MgPbP2 (I-42d)
functional: DFT (r2SCAN)
density: 4.614 g/cm³
mean distance to the nearest neighbour: 2.562 Å
lattice constant a: 5.961 Å
lattice constant c: 11.89 Å
mean distance from the Pb site to its 4 nearest neighbours: 2.615 Å

Sr2SiSe5 (Cm)
functional: DFT (PBEsol)
density: 4.551 g/cm³
mean distance to the nearest neighbour: 2.508 Å
lattice constant a: 8.026 Å
lattice constant b: 10.13 Å
lattice constant c: 6.650 Å
β of the conventional cell: 126.2 °

BaSrAgZn (R3m)
functional: DFT (r2SCAN)
density of states within about 0.2 eV of the Fermi level: 0.833 states/eV per atom
Drude plasma energy (mean over directions): 3.637 eV
Drude plasma energy (in the basal plane): 3.803 eV
Drude plasma energy (along c): 3.279 eV
resistivity times mean free path, ρλ (mean over directions): 18.95 10⁻¹⁶ Ω m²
resistivity times mean free path, ρλ (in the basal plane): 17.21 10⁻¹⁶ Ω m²

CuHg2GaS4 (I-4)
functional: DFT (r2SCAN)
density: 6.243 g/cm³
mean distance to the nearest neighbour: 2.364 Å
lattice constant a: 5.666 Å
lattice constant c: 10.98 Å

Hf3Si (Pm-3m)
functional: DFT (r2SCAN)
remark: doubtful
density of states within about 0.2 eV of the Fermi level: 0.671 states/eV per atom

Al2In2SnO8 (C2/m)
functional: hybrid DFT (HSE06)
calculated band gap: 4.14 eV

TiNb2V (F-43m)
functional: HSE12s
calculated band gap: 0.00 eV

InGa2BSb4 (R3m)
functional: MACE-MPA-0 (machine-learned potential)
bulk modulus: 49 GPa

KNaCaSn (F-43m)
functional: DFT (r2SCAN)
hole mass (harmonic mean over directions): 0.368 m_e

CsReCl6 (R-3)
functional: PET-OMat-S (machine-learned potential)
bulk modulus: 6 GPa

MgO2 (Pa-3), -4.5% biaxial strain in the (001) plane, other dimensions held
functional: SevenNet-0 (machine-learned potential)
energy relative to the unstrained cell: 36.09 meV/atom
mean in-plane stress, positive in tension: -14.73 GPa

B19 TiPt (Pmma), +4.5% uniaxial strain along [001]
functional: PET-OMat-S (machine-learned potential)
lowest optical phonon at the zone centre (negative if imaginary): 57.19 cm⁻¹